Sr2PtZn3Ga4 [C222], Al substituting for Zn (5-fold site), 1 in 9 / PET-OMAD-S (machine-learned potential) / substitutional energy 0.10 eV